Relaxed structures from a DFT study of these cases:
- bis(diethylamino)silane adsorbed on a full inhibitor layer of aniline (bound by aniline → C6H6N* + ½ H2; 2.7 per nm²) on bare W(110)
- the reaction SiH2(NEt2)2 → SiH(NEt2)2* + H* (SiH2(NEt2)2 = bis(diethylamino)silane) at a full inhibitor layer of aniline (bound by aniline → C6H6N* + ½ H2; 2.7 per nm²) on bare W(110)
- the reaction [C6H5N]H* + SiH2(NEt2)2 → [C6H5N]SiH2(NEt2)* + HNEt2 (SiH2(NEt2)2 = bis(diethylamino)silane) at a full inhibitor layer of aniline (bound by aniline → C6H6N* + ½ H2; 2.7 per nm²) on bare W(110)
- the reaction SiH2(NEt2)2 → SiH2(NEt2)* + NEt2* (SiH2(NEt2)2 = bis(diethylamino)silane) at a full inhibitor layer of aniline (bound by aniline → C6H6N* + ½ H2; 2.7 per nm²) on bare W(110)
- bis(diethylamino)silane adsorbed on a full inhibitor layer of aniline (bound by aniline → C6H6N* + ½ H2; 2.7 per nm²), less one molecule per cell, on bare W(110)
- the reaction SiH2(NEt2)2 → SiH(NEt2)2* + H* (SiH2(NEt2)2 = bis(diethylamino)silane) at a full inhibitor layer of aniline (bound by aniline → C6H6N* + ½ H2; 2.7 per nm²), less one molecule per cell, on bare W(110)

They can include metastable forms and reference structures, such as a clean host or a free molecule. Learned potentials proposed many of the starting structures, and made any amorphous part.

A slab (C32H46N6SiW84), relaxed in r2SCAN+rVV10 with the first 42 atoms held:
169
Lattice="12.9382 0 0 -5.9863 11.47 0 0 0 30" pbc="T T F"
W 3.862 0.273 6
W 11.586 0.819 6
W 6.373 1.365 6
W 1.159 1.912 6
W 8.883 2.458 6
W 3.669 3.004 6
W -1.545 3.55 6
W 6.179 4.096 6
W 0.965 4.643 6
W 8.69 5.189 6
W 3.476 5.735 6
W -1.738 6.281 6
W 5.986 6.827 6
W 0.772 7.374 6
W 8.497 7.92 6
W 3.283 8.466 6
W -1.931 9.012 6
W 5.793 9.558 6
W 0.579 10.104 6
W -4.635 10.651 6
W 3.09 11.197 6
W 0 0 8.235
W 7.724 0.546 8.235
W 2.51 1.092 8.235
W 10.235 1.639 8.235
W 5.021 2.185 8.235
W -0.193 2.731 8.235
W 7.531 3.277 8.235
W 2.317 3.823 8.235
W 10.042 4.37 8.235
W 4.828 4.916 8.235
W -0.386 5.462 8.235
W 7.338 6.008 8.235
W 2.124 6.554 8.235
W -3.09 7.101 8.235
W 4.635 7.647 8.235
W -0.579 8.193 8.235
W 7.145 8.739 8.235
W 1.931 9.285 8.235
W -3.283 9.832 8.235
W 4.441 10.378 8.235
W -0.772 10.924 8.235
W 3.871 0.27 10.445
W 0.76 7.402 10.433
W 3.288 8.452 10.445
W 0.589 10.107 10.432
W 3.115 11.17 10.418
W 11.591 0.84 10.463
W 6.35 1.363 10.461
W 1.153 1.915 10.527
W 8.889 2.465 10.478
W 3.637 3.012 10.481
W -1.551 3.552 10.453
W 6.2 4.078 10.459
W 0.964 4.646 10.495
W 8.696 5.186 10.477
W 3.461 5.744 10.485
W -1.753 6.29 10.48
W 5.995 6.82 10.461
W 8.493 7.921 10.494
W -1.934 9.021 10.488
W 5.809 9.554 10.519
W -4.629 10.653 10.507
W 7.848 0.533 12.576
W 10.256 1.716 12.607
W 5.031 2.157 12.646
W 4.845 4.868 12.635
W -0.388 5.517 12.556
W -0.599 8.242 12.632
W -3.282 9.799 12.647
W 4.405 10.418 12.582
W 2.629 1.065 12.7
W -0.178 2.77 12.685
W 7.51 3.283 12.712
W 9.991 4.368 12.675
W 7.301 5.997 12.652
W 2.07 6.567 12.659
W -3.042 7.107 12.722
W 4.621 7.63 12.717
W 7.098 8.734 12.706
W 1.923 9.244 12.671
W -0.688 10.931 12.707
W 12.791 0.011 12.829
W 2.278 3.905 12.859
N 6.3 2.172 14.343
N 2.67 5.571 14.417
C 6.641 0.777 14.548
N 1.002 3.125 14.461
N -2.966 5.689 14.465
C 4.046 5.991 14.585
C -5.09 10.383 14.634
C -3.739 11.052 14.589
C 8.058 0.495 14.73
C 1.015 1.724 14.689
C 2.474 10.552 14.652
C 2.295 1.044 14.818
C 4.996 4.917 14.815
C 6.414 5.276 14.827
C 5.813 7.7 14.823
C 1.516 9.482 14.849
C 0.09 9.848 14.789
H 9.084 5.432 14.886
C 6.841 6.646 14.865
C 4.403 7.369 14.883
C -0.359 11.232 14.854
C -0.22 1.072 15.014
H 7.894 9.355 15
H 3.5 10.359 14.997
H -0.886 7.242 15.09
H -2.953 10.506 15.121
C 6.683 11.134 15.077
H 6.041 2.661 15.2
H 0.601 3.674 15.219
H -0.594 9.137 15.249
H 8.673 1.209 15.27
H 11.87 1.678 15.312
H 7.085 4.551 15.282
H 2.128 5.523 15.279
H 6.064 8.627 15.325
H 4.646 4.058 15.383
C -1.956 5.431 15.425
H 7.748 6.873 15.419
H 3.705 8.018 15.398
H 4.766 0.034 15.455
H 3.007 1.46 15.526
H 1.788 8.64 15.477
H 5.839 10.633 15.534
C -0.889 6.309 15.637
H 10.086 3.588 16.066
C -2.029 4.278 16.226
H 7.974 3.145 16.553
C 0.084 6.038 16.602
H 10.261 0.891 16.801
H 0.877 6.76 16.769
C -1.066 4.015 17.187
H 1.866 10.731 17.325
H 5.907 2.195 17.378
C 0.008 4.889 17.377
H 5.86 5.688 17.525
H 8.31 5.189 17.58
H 4.082 10.823 17.647
H 6.333 0.003 17.749
C 10.316 0.409 17.78
Si 7.304 2.576 17.759
H -1.143 3.115 17.788
H 6.792 7.105 18.019
H 11.349 0.465 18.132
H 0.758 4.682 18.13
C 1.357 11.288 18.122
N 7.976 1.114 18.342
C 6.5 6.093 18.312
C 7.734 5.217 18.511
C 9.371 1.089 18.767
H 9.687 2.127 18.917
N 7.438 3.843 18.899
H 5.91 6.171 19.228
H 0.736 9.508 19.167
H 8.394 5.673 19.259
C 1.286 10.428 19.377
H 9.459 0.604 19.748
H 2.277 10.141 19.733
H 0.776 10.959 20.184
H 6.484 2.675 20.332
C 6.974 3.651 20.269
H 6.206 4.396 20.515
H 8.818 2.91 21.119
C 8.096 3.708 21.299
H 8.626 4.66 21.26
H 7.698 3.59 22.309

A slab (C32H46N6SiW84), relaxed in r2SCAN+rVV10 with the first 42 atoms held:
169
Lattice="12.9382 0 0 -5.9863 11.47 0 0 0 30" pbc="T T F"
W 3.862 0.273 6
W 11.586 0.819 6
W 6.373 1.365 6
W 1.159 1.912 6
W 8.883 2.458 6
W 3.669 3.004 6
W -1.545 3.55 6
W 6.179 4.096 6
W 0.965 4.643 6
W 8.69 5.189 6
W 3.476 5.735 6
W -1.738 6.281 6
W 5.986 6.827 6
W 0.772 7.374 6
W 8.497 7.92 6
W 3.283 8.466 6
W -1.931 9.012 6
W 5.793 9.558 6
W 0.579 10.104 6
W -4.635 10.651 6
W 3.09 11.197 6
W 0 0 8.235
W 7.724 0.546 8.235
W 2.51 1.092 8.235
W 10.235 1.639 8.235
W 5.021 2.185 8.235
W -0.193 2.731 8.235
W 7.531 3.277 8.235
W 2.317 3.823 8.235
W 10.042 4.37 8.235
W 4.828 4.916 8.235
W -0.386 5.462 8.235
W 7.338 6.008 8.235
W 2.124 6.554 8.235
W -3.09 7.101 8.235
W 4.635 7.647 8.235
W -0.579 8.193 8.235
W 7.145 8.739 8.235
W 1.931 9.285 8.235
W -3.283 9.832 8.235
W 4.441 10.378 8.235
W -0.772 10.924 8.235
W 3.87 0.27 10.445
W 0.76 7.403 10.434
W 3.287 8.453 10.446
W 0.589 10.108 10.432
W 3.115 11.169 10.418
W 11.592 0.839 10.463
W 6.351 1.364 10.461
W 1.153 1.914 10.528
W 8.889 2.464 10.478
W 3.637 3.012 10.481
W -1.55 3.552 10.452
W 6.2 4.079 10.459
W 0.964 4.647 10.495
W 8.696 5.186 10.477
W 3.46 5.744 10.486
W -1.753 6.29 10.479
W 5.995 6.82 10.462
W 8.493 7.921 10.494
W -1.934 9.02 10.486
W 5.809 9.553 10.519
W -4.628 10.653 10.507
W 7.849 0.533 12.575
W 10.258 1.715 12.605
W 5.03 2.156 12.646
W 4.845 4.867 12.634
W -0.388 5.517 12.556
W -0.6 8.242 12.631
W -3.282 9.798 12.647
W 4.406 10.417 12.581
W 2.631 1.064 12.701
W -0.177 2.769 12.685
W 7.511 3.282 12.711
W 9.991 4.368 12.675
W 7.3 5.997 12.654
W 2.07 6.567 12.66
W -3.042 7.106 12.722
W 4.62 7.631 12.718
W 7.098 8.733 12.707
W 1.922 9.246 12.676
W -0.689 10.929 12.704
W 12.793 0.01 12.832
W 2.278 3.904 12.858
N 6.3 2.168 14.344
N 2.67 5.571 14.417
N 1.004 3.122 14.461
N -2.967 5.691 14.465
C 6.645 0.775 14.551
C 4.045 5.989 14.585
C -5.086 10.38 14.634
C -3.734 11.048 14.59
C 8.062 0.496 14.732
C 1.018 1.72 14.689
C 2.482 10.554 14.657
C 2.298 1.041 14.819
C 4.993 4.913 14.816
C 6.412 5.27 14.828
C 5.814 7.696 14.824
C 0.101 9.843 14.784
C -0.354 11.227 14.849
H 9.082 5.435 14.886
C 6.842 6.64 14.864
C 4.404 7.366 14.885
C 1.527 9.482 14.853
C -0.216 1.068 15.017
H 7.897 9.351 14.999
H 3.508 10.363 15.001
H -0.871 7.227 15.087
H -2.95 10.504 15.126
C 6.687 11.13 15.08
H 6.042 2.659 15.199
H 0.603 3.67 15.219
H -0.583 9.127 15.238
H 8.678 1.215 15.262
H 11.874 1.674 15.316
H 7.081 4.544 15.282
H 2.129 5.519 15.279
H 6.066 8.621 15.329
H 4.641 4.056 15.383
C -1.958 5.427 15.425
H 7.749 6.866 15.419
H 3.708 8.015 15.403
H 4.77 0.023 15.452
H 3.008 1.457 15.53
H 1.798 8.64 15.482
H 5.844 10.629 15.537
C -0.884 6.296 15.637
H 10.067 3.594 16.07
C -2.042 4.276 16.229
H 7.959 3.138 16.59
C 0.087 6.017 16.601
H 10.255 0.934 16.821
H 0.886 6.733 16.768
C -1.081 4.005 17.19
H 1.883 10.715 17.327
H 5.888 2.143 17.365
C 0.001 4.87 17.379
H 5.852 5.679 17.499
H 4.094 10.85 17.641
H 8.292 5.167 17.674
C 10.312 0.437 17.793
Si 7.27 2.547 17.775
H -1.167 3.107 17.792
H 0.35 11.428 17.751
H 11.342 0.501 18.149
H 0.749 4.657 18.132
H 6.759 7.084 18.067
C 1.362 11.257 18.126
C 6.45 6.068 18.326
N 7.959 1.092 18.358
C 7.669 5.184 18.575
C 9.353 1.087 18.786
N 7.346 3.807 18.927
H 9.65 2.128 18.952
H 5.812 6.131 19.211
H 0.766 9.46 19.156
H 8.291 5.625 19.364
C 1.301 10.387 19.374
H 2.296 10.114 19.731
H 9.447 0.59 19.76
H 0.78 10.903 20.184
H 6.287 2.647 20.296
C 6.83 3.597 20.276
H 6.095 4.374 20.521
H 8.599 2.728 21.162
C 7.922 3.565 21.339
H 8.51 4.484 21.333
H 7.488 3.452 22.335

A slab (C32H46N6SiW84), relaxed in r2SCAN+rVV10 with the first 42 atoms held:
169
Lattice="12.9382 0 0 -5.9863 11.47 0 0 0 30" pbc="T T F"
W 3.862 0.273 6
W 11.586 0.819 6
W 6.373 1.365 6
W 1.159 1.912 6
W 8.883 2.458 6
W 3.669 3.004 6
W -1.545 3.55 6
W 6.179 4.096 6
W 0.965 4.643 6
W 8.69 5.189 6
W 3.476 5.735 6
W -1.738 6.281 6
W 5.986 6.827 6
W 0.772 7.374 6
W 8.497 7.92 6
W 3.283 8.466 6
W -1.931 9.012 6
W 5.793 9.558 6
W 0.579 10.104 6
W -4.635 10.651 6
W 3.09 11.197 6
W 0 0 8.235
W 7.724 0.546 8.235
W 2.51 1.092 8.235
W 10.235 1.639 8.235
W 5.021 2.185 8.235
W -0.193 2.731 8.235
W 7.531 3.277 8.235
W 2.317 3.823 8.235
W 10.042 4.37 8.235
W 4.828 4.916 8.235
W -0.386 5.462 8.235
W 7.338 6.008 8.235
W 2.124 6.554 8.235
W -3.09 7.101 8.235
W 4.635 7.647 8.235
W -0.579 8.193 8.235
W 7.145 8.739 8.235
W 1.931 9.285 8.235
W -3.283 9.832 8.235
W 4.441 10.378 8.235
W -0.772 10.924 8.235
W 3.866 0.272 10.441
W 6.206 4.077 10.441
W 0.767 7.399 10.442
W 3.281 8.448 10.441
W 0.593 10.092 10.448
W 3.105 11.18 10.449
W 11.577 0.843 10.476
W 6.365 1.347 10.466
W 1.148 1.913 10.528
W 8.893 2.47 10.488
W 3.641 3.007 10.485
W -1.559 3.547 10.466
W 0.967 4.641 10.487
W 8.699 5.195 10.469
W 3.466 5.74 10.487
W -1.741 6.297 10.477
W 5.991 6.816 10.459
W 8.486 7.916 10.477
W -1.934 9.013 10.466
W 5.798 9.549 10.514
W -4.641 10.657 10.49
W -0.368 5.526 12.544
W 7.702 0.577 12.628
W 7.55 3.285 12.616
W 4.885 4.822 12.622
W 2.111 6.552 12.637
W -3.302 9.783 12.605
W 4.398 10.41 12.587
W 2.612 1.054 12.692
W 10.202 1.669 12.686
W 5.041 2.136 12.672
W -0.165 2.783 12.688
W 10.004 4.409 12.721
W 7.302 5.997 12.665
W -3.039 7.132 12.655
W 4.629 7.621 12.737
W -0.524 8.243 12.73
W 7.073 8.742 12.682
W 1.949 9.284 12.696
W -0.791 10.891 12.652
W 12.805 0.005 12.816
W 2.253 3.897 12.871
H 11.015 3.038 13.739
N 6.543 1.761 14.246
N 2.632 5.521 14.408
N -2.98 5.808 14.434
C 6.625 0.326 14.542
N 1.041 3.042 14.47
C 4.022 5.866 14.572
C -5.074 10.313 14.603
C -3.72 10.972 14.573
C 1.059 1.635 14.667
C 6.338 5.057 14.733
C 0.676 8.962 14.743
C 2.329 0.961 14.818
C 4.916 4.742 14.791
H 9.024 5.839 14.823
C 5.855 7.507 14.826
C -0.593 9.683 14.774
C -0.648 11.137 14.777
H 9.996 1.234 14.927
H -0.639 4.714 14.892
C 6.847 6.412 14.857
C 4.436 7.221 14.888
H 7.896 9.271 14.933
C 1.937 9.761 14.87
C -0.172 0.992 15.011
H 7.022 2.306 14.971
H 6.996 4.287 15.128
H -2.954 10.415 15.115
C 6.717 11.065 15.069
H 0.682 7.992 15.233
H -1.431 9.168 15.23
H 11.926 1.599 15.312
H 0.721 3.558 15.286
H 2.076 5.588 15.258
H 6.149 8.412 15.349
H 4.593 0.175 15.378
H 4.563 3.882 15.353
H 3.759 7.851 15.446
H 2.671 9.178 15.409
H 3.031 1.373 15.537
C -2.085 6.159 15.464
H 5.856 10.564 15.477
C 1.705 11.151 15.467
C -0.855 5.513 15.606
H 7.658 6.556 15.574
Si 9.101 0.758 16.075
H 10.091 3.316 16.156
H 8.616 4.239 16.242
H 4.306 9.642 16.181
H -3.385 7.654 16.297
C -2.442 7.127 16.414
H 1.191 10.997 16.445
N 8.427 2.208 16.735
C -0.025 5.794 16.689
C 9.189 3.458 16.761
H 0.896 5.236 16.834
H 6.397 1.678 16.876
C 4.328 9.961 17.226
N 3.986 11.375 17.304
C 7.148 2.232 17.451
H 6.798 3.272 17.473
C -1.598 7.426 17.474
H 11.904 1.962 17.626
C -0.386 6.756 17.626
H 5.367 9.817 17.553
H 2.38 9.125 17.672
H 12.609 0.38 17.955
H 10.118 4.934 18.01
H 3.732 8.023 17.987
C 3.405 9.064 18.045
C 9.562 4.003 18.135
H -1.892 8.183 18.193
C 11.909 1.128 18.333
C 10.508 0.552 18.499
H 0.262 6.974 18.466
H 10.186 3.314 18.703
H 8.672 4.229 18.727
H 9.824 1.339 18.812
H 7.498 0.62 18.854
C 7.165 1.661 18.866
H 3.403 9.359 19.096
H -0.65 1.502 19.288
H 6.158 1.687 19.292
H 4.526 11.284 19.31
H 7.827 2.222 19.526

A slab (C32H46N6SiW84), relaxed in r2SCAN+rVV10 with the first 42 atoms held:
169
Lattice="12.9382 0 0 -5.9863 11.47 0 0 0 30" pbc="T T F"
W 3.862 0.273 6
W 11.586 0.819 6
W 6.373 1.365 6
W 1.159 1.912 6
W 8.883 2.458 6
W 3.669 3.004 6
W -1.545 3.55 6
W 6.179 4.096 6
W 0.965 4.643 6
W 8.69 5.189 6
W 3.476 5.735 6
W -1.738 6.281 6
W 5.986 6.827 6
W 0.772 7.374 6
W 8.497 7.92 6
W 3.283 8.466 6
W -1.931 9.012 6
W 5.793 9.558 6
W 0.579 10.104 6
W -4.635 10.651 6
W 3.09 11.197 6
W 0 0 8.235
W 7.724 0.546 8.235
W 2.51 1.092 8.235
W 10.235 1.639 8.235
W 5.021 2.185 8.235
W -0.193 2.731 8.235
W 7.531 3.277 8.235
W 2.317 3.823 8.235
W 10.042 4.37 8.235
W 4.828 4.916 8.235
W -0.386 5.462 8.235
W 7.338 6.008 8.235
W 2.124 6.554 8.235
W -3.09 7.101 8.235
W 4.635 7.647 8.235
W -0.579 8.193 8.235
W 7.145 8.739 8.235
W 1.931 9.285 8.235
W -3.283 9.832 8.235
W 4.441 10.378 8.235
W -0.772 10.924 8.235
W 11.58 0.833 10.444
W -1.559 3.513 10.414
W 3.113 11.202 10.432
W 3.872 0.278 10.458
W 6.368 1.383 10.458
W 1.136 1.905 10.46
W 8.894 2.455 10.459
W 3.665 3.018 10.464
W 6.181 4.091 10.459
W 0.971 4.641 10.471
W 8.681 5.204 10.457
W 3.47 5.745 10.513
W -1.738 6.287 10.489
W 5.968 6.841 10.478
W 0.784 7.399 10.479
W 8.498 7.928 10.509
W 3.267 8.464 10.459
W -1.932 9.001 10.518
W 5.787 9.553 10.486
W 0.58 10.105 10.454
W -4.635 10.647 10.458
W -0.36 5.438 12.549
W 7.851 0.638 12.614
W 2.539 1.102 12.583
W -0.222 2.728 12.644
W 10.137 4.283 12.624
W 4.378 10.5 12.588
W 12.83 0.004 12.657
W 7.592 3.314 12.659
W 2.266 3.717 12.705
W 4.894 4.833 12.69
W 7.327 6.037 12.672
W 2.152 6.488 12.696
W -0.609 8.178 12.717
W 7.126 8.777 12.702
W 1.907 9.327 12.703
W -3.301 9.883 12.729
W -0.74 10.896 12.671
W 5.098 2.164 12.773
W -3.054 7.015 12.763
W 4.606 7.776 12.754
W 10.327 1.69 13.527
N 1.236 2.313 14.295
H 10.139 4.03 14.395
N 2.202 5.02 14.374
C 1.264 0.872 14.48
H 7.641 3.514 14.485
Si 8.686 4.958 14.467
N -1.908 7.599 14.531
C 0.306 9.655 14.57
C 2.375 10.925 14.623
C 2.541 0.175 14.664
C 6.168 0.661 14.683
C 7.622 0.712 14.746
C 3.408 5.667 14.651
C -4.691 9.469 14.725
C 0.068 0.172 14.832
N 5.386 1.815 14.819
C 4.623 4.951 14.838
C 5.837 5.753 14.752
C 3.304 7.083 14.793
C 5.741 7.223 14.833
H -2.26 8.511 14.796
C 1.745 9.64 14.813
C 6.991 10.216 14.757
C -0.484 10.868 14.801
H -0.775 5.137 14.855
C -3.461 10.215 14.906
H 3.416 10.965 14.949
H 1.463 5.193 15.043
C 4.483 7.863 15.009
H -0.148 8.769 14.988
H 3.371 0.743 15.084
H 1.509 2.818 15.139
H 2.349 7.447 15.135
H 5.93 2.561 15.242
H 8.271 8.502 15.21
H 6.131 9.75 15.215
H 12.188 0.685 15.296
H 8.04 1.555 15.268
H -0.88 3.127 15.328
H 6.606 7.714 15.251
H 4.59 4.031 15.409
H 6.62 5.336 15.366
H 4.4 8.828 15.483
H -1.326 10.839 15.472
N 10.519 1.715 15.563
H 2.123 9.022 15.621
C -0.606 5.849 15.674
C -1.266 7.078 15.662
H -2.806 9.857 15.69
C 11.427 2.753 16.134
N 8.622 5.056 16.207
H 9.081 7.071 16.257
H 8.374 3.017 16.418
H 4.629 10.419 16.42
H 8.905 0.708 16.526
H 10.816 3.603 16.462
C 9.933 0.988 16.716
H 0.74 4.558 16.72
C 0.214 5.503 16.742
C -1.132 7.892 16.804
H -1.648 8.845 16.839
C 8.609 6.335 16.911
H 0.165 1.623 17.013
C 8.294 3.906 17.041
H 6.113 3.964 16.966
H 7.576 6.681 17.087
C 4.666 11.194 17.183
C -0.611 2.332 17.304
H 5.712 11.346 17.438
H 9.881 1.687 17.555
H -0.126 3.221 17.699
C 6.919 3.939 17.701
H 9.055 3.793 17.824
C 0.383 6.34 17.839
C -0.321 7.536 17.869
H 11.773 1.907 18.138
H -2.585 5.898 18.119
H 4.148 10.804 18.064
C 9.349 6.307 18.241
H 6.786 3.045 18.314
H 6.798 4.809 18.349
H -3.494 7.323 18.629
H 1.038 6.055 18.654
H -0.234 8.205 18.717
H 8.822 5.715 18.991

A slab (C32H46N6SiW84), relaxed in r2SCAN+rVV10 with the first 42 atoms held:
169
Lattice="12.9382 0 0 -5.9863 11.47 0 0 0 30" pbc="T T F"
W 3.862 0.273 6
W 11.586 0.819 6
W 6.373 1.365 6
W 1.159 1.912 6
W 8.883 2.458 6
W 3.669 3.004 6
W -1.545 3.55 6
W 6.179 4.096 6
W 0.965 4.643 6
W 8.69 5.189 6
W 3.476 5.735 6
W -1.738 6.281 6
W 5.986 6.827 6
W 0.772 7.374 6
W 8.497 7.92 6
W 3.283 8.466 6
W -1.931 9.012 6
W 5.793 9.558 6
W 0.579 10.104 6
W -4.635 10.651 6
W 3.09 11.197 6
W 0 0 8.235
W 7.724 0.546 8.235
W 2.51 1.092 8.235
W 10.235 1.639 8.235
W 5.021 2.185 8.235
W -0.193 2.731 8.235
W 7.531 3.277 8.235
W 2.317 3.823 8.235
W 10.042 4.37 8.235
W 4.828 4.916 8.235
W -0.386 5.462 8.235
W 7.338 6.008 8.235
W 2.124 6.554 8.235
W -3.09 7.101 8.235
W 4.635 7.647 8.235
W -0.579 8.193 8.235
W 7.145 8.739 8.235
W 1.931 9.285 8.235
W -3.283 9.832 8.235
W 4.441 10.378 8.235
W -0.772 10.924 8.235
W 11.581 0.83 10.445
W -1.56 3.511 10.415
W 3.112 11.202 10.433
W 3.871 0.279 10.458
W 6.367 1.383 10.458
W 1.136 1.904 10.461
W 8.892 2.455 10.458
W 3.664 3.017 10.463
W 6.181 4.091 10.458
W 0.971 4.64 10.47
W 8.682 5.204 10.457
W 3.471 5.745 10.511
W -1.738 6.287 10.489
W 5.97 6.841 10.478
W 0.784 7.399 10.479
W 8.499 7.928 10.508
W 3.268 8.465 10.458
W -1.933 9.001 10.517
W 5.789 9.552 10.486
W 0.579 10.106 10.454
W -4.634 10.647 10.459
W -0.359 5.438 12.55
W 7.847 0.638 12.614
W 2.536 1.106 12.588
W -0.223 2.727 12.645
W 10.137 4.282 12.623
W 4.375 10.504 12.59
W 12.827 0.002 12.659
W 7.59 3.312 12.656
W 2.267 3.721 12.701
W 4.896 4.833 12.689
W 7.332 6.035 12.671
W 2.154 6.49 12.695
W -0.608 8.18 12.715
W 7.125 8.775 12.705
W 1.905 9.325 12.703
W -3.301 9.882 12.728
W -0.742 10.897 12.67
W 5.096 2.166 12.773
W -3.054 7.015 12.763
W 4.605 7.775 12.752
W 10.327 1.69 13.526
N 1.239 2.309 14.294
H 10.141 4.029 14.394
N 2.206 5.024 14.373
C 1.267 0.87 14.486
H 7.639 3.511 14.486
Si 8.679 4.941 14.47
N -1.907 7.597 14.531
C 3.412 5.67 14.648
C 0.307 9.656 14.571
C 2.377 10.924 14.62
C 2.543 0.175 14.671
C 6.171 0.662 14.679
C 7.625 0.712 14.745
C 5.842 5.755 14.746
C -4.686 9.469 14.727
C 0.069 0.17 14.833
N 5.389 1.816 14.819
C 4.627 4.954 14.835
H -0.782 5.13 14.844
C 3.31 7.087 14.791
C 5.748 7.226 14.821
H -2.259 8.508 14.799
C 1.746 9.64 14.812
C 6.994 10.212 14.757
C -0.483 10.869 14.8
C -3.457 10.215 14.907
H 3.419 10.963 14.945
H 1.468 5.2 15.042
C 4.489 7.866 15.005
H -0.147 8.77 14.988
H 3.374 0.744 15.088
H 1.532 2.817 15.13
H 2.355 7.451 15.134
H 5.931 2.561 15.244
H 6.613 7.715 15.244
H 8.277 8.5 15.212
H 6.136 9.747 15.219
H 12.193 0.681 15.304
H 8.046 1.555 15.265
H -0.889 3.134 15.332
H 4.595 4.036 15.409
H 6.623 5.34 15.365
H 4.408 8.831 15.48
H -1.32 10.841 15.479
N 10.516 1.714 15.563
H 2.123 9.023 15.621
C -0.604 5.841 15.663
C -1.259 7.073 15.656
H -2.797 9.855 15.686
C 11.419 2.755 16.137
N 8.611 5.041 16.209
H 9.107 7.048 16.247
H 8.308 3.008 16.43
H 4.606 10.41 16.43
H 8.902 0.707 16.526
H 10.802 3.601 16.466
C 9.93 0.986 16.716
H 0.739 4.54 16.7
C 0.219 5.488 16.727
C -1.117 7.883 16.8
H -1.63 8.838 16.839
C 8.628 6.323 16.908
H 0.173 1.645 17.011
H 6.081 4.018 16.995
C 8.26 3.902 17.05
H 7.604 6.688 17.091
C 4.664 11.193 17.183
C -0.618 2.336 17.307
H 5.715 11.342 17.417
H 9.879 1.686 17.553
H -0.153 3.229 17.717
C 6.892 3.976 17.722
H 9.025 3.77 17.826
C 0.396 6.322 17.825
C -0.3 7.522 17.859
H 11.77 1.889 18.132
H -2.562 5.857 18.102
H 4.16 10.815 18.078
C 9.38 6.285 18.232
H 6.742 3.09 18.343
H 6.801 4.853 18.367
H 1.055 6.034 18.634
H -3.44 7.3 18.616
H -0.206 8.189 18.708
H 8.849 5.706 18.988
